Calculations on Zn-doped InAs (F-43m, 6.6×10²⁰ cm⁻³, 3.7% of In sites substituted) (periodic dopant array, charge state q = 0, cell fixed to the undoped r2SCAN+rVV10 lattice, no SOC) with TASK on r2SCAN geometries (remark: the same calculation in HSE06 missed its lab check) yield a calculated bandgap shift upon doping, measured between the host-like band edges of 0.002 eV.

With HSE06 on r2SCAN geometries, we obtain for heavily N-doped Si3Ge (P-4m2) with 2.08% substitution on the Si sublattice (7.5×10²⁰ cm⁻³) (ordered alloy, periodic array of neutral dopants, site beside 4 Si, at the undoped r2SCAN lattice, site symmetry m, no spin-orbit coupling) (remark: not checked against measurements; other states lie between the host-like edges) a calculated bandgap shift upon doping, measured between the host-like band edges of 0.058 eV and a calculated energy gap between the highest occupied and lowest unoccupied bands of the doped cell on the k-point mesh of 0.788 eV.

With DFT-r2SCAN, we obtain for ZnO (space group P63mc) doped with 2.6×10²¹ cm⁻³ I (6.25% of the O sublattice) (periodically doped with neutral impurities, r2SCAN cell parameters from before doping, excluding SOC) (remark: the same calculation in HSE06 missed its lab check) a calculated bandgap shift upon doping, measured between the host-like band edges of -0.137 eV.

With DFT-r2SCAN, we obtain for a 3C-SiC crystal (F-43m) with 3.0×10²¹ boron atoms per cubic centimeter incorporated on 6.25% of its carbon sites (periodically doped with neutral impurities, r2SCAN cell parameters from before doping, excluding SOC) (remark: the same calculation in HSE06 missed its lab check) a calculated bandgap shift upon doping, measured between the host-like band edges of -0.314 eV.

Calculations on 2H-MoS2 (P63/mmc) with V on 2% of the Mo sites (3.7×10²⁰ cm⁻³) (bulk layered crystal, periodic array of neutral dopants, at the undoped r2SCAN+rVV10 lattice, no spin-orbit coupling) with r2SCAN on r2SCAN+rVV10 geometries (remark: the same calculation in HSE06 missed its lab check) yield a calculated bandgap shift upon doping, measured between the host-like band edges of -0.028 eV.

With TASK on r2SCAN geometries, we obtain for P-doped Si3Ge (P-4m2, 1.56% of Ge sites substituted, 1.9×10²⁰ cm⁻³) (non-SOC calculation, ordered alloy host at its undoped r2SCAN lattice constants, periodic neutral impurity array) (remark: the same calculation in HSE06 missed its lab check) a calculated bandgap shift upon doping, measured between the host-like band edges of -0.030 eV.

With DFT-r2SCAN, we obtain for 3C-SiC (F-43m) with Te on 3.7% of the Si sites (1.8×10²¹ cm⁻³) (periodic array of neutral dopants, at the undoped r2SCAN lattice, site symmetry -43m, no spin-orbit coupling) (remark: the same calculation in HSE06 missed its lab check; another form is close in energy, and other methods may prefer it) a calculated bandgap shift upon doping, measured between the host-like band edges of -0.134 eV.

Calculations on Al-substituted 4H-SiC (P63mc, 2.08% of Si atoms replaced, dopant density 1.0×10²¹ cm⁻³) (charge-neutral periodic doping, hexagonal site bonded to 4 carbon atoms, cell fixed to the undoped r2SCAN lattice, dopant site symmetry 3m, no spin-orbit interaction) with DFT-r2SCAN (remark: the same calculation in HSE06 missed its lab check; another form is close in energy, and other methods may prefer it) yield a calculated bandgap shift upon doping, measured between the host-like band edges of -0.005 eV.

Calculations on the monoclinic β polymorph of Ga2O3 (C2/m) with O-site Se doping (site fraction 2.78%, dopant density 1.6×10²¹/cm³) (periodic array of neutral dopants, site beside 3 Ga (1 of them tetrahedral), at the undoped r2SCAN lattice, no spin-orbit coupling) with TASK on r2SCAN geometries (remark: the same calculation in HSE06 missed its lab check; other states lie between the host-like edges) yield a calculated bandgap shift upon doping, measured between the host-like band edges of 0.252 eV.

With LAK on r2SCAN geometries, we obtain for Si-doped InAs (F-43m, 5.6×10²⁰ cm⁻³, 3.12% of In sites substituted) (periodic dopant array, charge state q = 0, cell fixed to the undoped r2SCAN+rVV10 lattice, no SOC) (remark: the same calculation in HSE06 missed its lab check) a calculated bandgap shift upon doping, measured between the host-like band edges of -0.081 eV.

Calculations on ZnO (space group P63mc) doped with 2.6×10²¹ cm⁻³ Be (6.25% of the Zn sublattice) (periodically doped with neutral impurities, r2SCAN cell parameters from before doping, excluding SOC) with TASK on r2SCAN geometries (remark: the same calculation in HSE06 missed its lab check) yield a calculated bandgap shift upon doping, measured between the host-like band edges of 0.120 eV.

With TASK on r2SCAN geometries, we obtain for R3m InGaZnO4 with Y substituted for 6.25% of the Ga atoms (7.7×10²⁰ cm⁻³) (non-SOC calculation, crystal with distinct Ga and Zn layers, ordered array of charge-neutral dopants, undoped lattice constants from r2SCAN) (remark: the same calculation in HSE06 missed its lab check) a calculated bandgap shift upon doping, measured between the host-like band edges of 0.069 eV.

Calculations on N-substituted 4H-SiC (P63mc, 2.08% of C atoms replaced, dopant density 1.0×10²¹ cm⁻³) (periodic supercell, dopant charge state q = 0, k site next to 4 Si, undoped r2SCAN cell parameters, site point group 3m, SOC not included) with HSE06 on r2SCAN geometries (remark: this method missed its lab check; another form is close in energy, and other methods may prefer it) yield a calculated bandgap shift upon doping, measured between the host-like band edges of -0.066 eV.

With LAK on r2SCAN geometries, we obtain for Sn-doped InAs (F-43m, 6.6×10²⁰ cm⁻³, 3.7% of In sites substituted) (periodic dopant array, charge state q = 0, cell fixed to the undoped r2SCAN+rVV10 lattice, no SOC) (remark: the same calculation in HSE06 missed its lab check) a calculated bandgap shift upon doping, measured between the host-like band edges of -0.086 eV.

With DFT-r2SCAN, we obtain for heavily Ga-doped Si3Ge (P-4m2) with 1.04% substitution on the Si sublattice (3.8×10²⁰ cm⁻³) (ordered alloy, periodic array of neutral dopants, site beside 2 Si and 2 Ge, at the undoped r2SCAN lattice, site symmetry mm2, no spin-orbit coupling) (remark: the same calculation in HSE06 missed its lab check; another form is close in energy, and other methods may prefer it) a calculated bandgap shift upon doping, measured between the host-like band edges of -0.047 eV.

With TASK on r2SCAN geometries, we obtain for SnO2 (P42/mnm) with W on 3.12% of the Sn sites (8.6×10²⁰ cm⁻³) (periodic array of neutral dopants, at the undoped r2SCAN lattice, no spin-orbit coupling) (remark: the same calculation in HSE06 missed its lab check; dopant states pin the Fermi level, so the carrier count is an estimate) a calculated bandgap shift upon doping, measured between the host-like band edges of 0.077 eV.

With LAK on r2SCAN+rVV10 geometries, we obtain for 2H-WSe2 (P63/mmc) with V on 3.12% of the W sites (5.0×10²⁰ cm⁻³) (bulk layered crystal, periodic array of neutral dopants, at the undoped r2SCAN+rVV10 lattice, no spin-orbit coupling) (remark: the same calculation in HSE06 missed its lab check) a calculated bandgap shift upon doping, measured between the host-like band edges of -0.047 eV.

With HSE06 on r2SCAN geometries, we obtain for InAs (F-43m) with Si on 3.7% of the In sites (6.6×10²⁰ cm⁻³) (periodic array of neutral dopants, at the undoped r2SCAN+rVV10 lattice, no spin-orbit coupling) (remark: this method missed its lab check) a calculated bandgap shift upon doping, measured between the host-like band edges of -0.159 eV.

With HSE06 on r2SCAN geometries, we obtain for Be-doped InAs (F-43m, 5.6×10²⁰ cm⁻³, 3.12% of In sites substituted) (periodic dopant array, charge state q = 0, cell fixed to the undoped r2SCAN+rVV10 lattice, no SOC) (remark: this method missed its lab check) a calculated bandgap shift upon doping, measured between the host-like band edges of 0.015 eV.

With HSE06 on r2SCAN geometries, we obtain for InP (F-43m) with Bi on 3.12% of the P sites (6.1×10²⁰ cm⁻³) (periodic array of neutral dopants, at the undoped r2SCAN+rVV10 lattice, no spin-orbit coupling) (remark: this method missed its lab check) a calculated bandgap shift upon doping, measured between the host-like band edges of -0.112 eV.

Calculations on heavily boron-doped SiGe (F-43m, 1.5×10²¹ dopant atoms/cm³ on 6.25% of the germanium sites) (non-SOC calculation, ordered alloy host at its undoped r2SCAN lattice constants, periodic neutral impurity array) with DFT-r2SCAN (remark: the same calculation in HSE06 missed its lab check) yield a calculated bandgap shift upon doping, measured between the host-like band edges of -0.033 eV.

Calculations on a 3C-SiC crystal (F-43m) with 1.5×10²¹ arsenic atoms per cubic centimeter incorporated on 3.12% of its carbon sites (periodically doped with neutral impurities, r2SCAN cell parameters from before doping, excluding SOC) with LAK on r2SCAN geometries (remark: the same calculation in HSE06 missed its lab check) yield a calculated bandgap shift upon doping, measured between the host-like band edges of -0.216 eV.

With TASK on r2SCAN geometries, we obtain for In-doped SiGe (F-43m, 3.7×10²⁰ cm⁻³, 1.56% of Si sites substituted) (non-SOC calculation, ordered alloy host at its undoped r2SCAN lattice constants, periodic neutral impurity array) (remark: the same calculation in HSE06 missed its lab check) a calculated bandgap shift upon doping, measured between the host-like band edges of -0.092 eV.

Calculations on heavily doped InGaZnO4 (R3m) in which 3.1×10²¹ tin atoms per cm³ replace 25% of the indium atoms (non-SOC calculation, crystal with distinct Ga and Zn layers, ordered array of charge-neutral dopants, undoped lattice constants from r2SCAN) with DFT-r2SCAN (remark: the same calculation in HSE06 missed its lab check) yield a calculated bandgap shift upon doping, measured between the host-like band edges of -0.299 eV.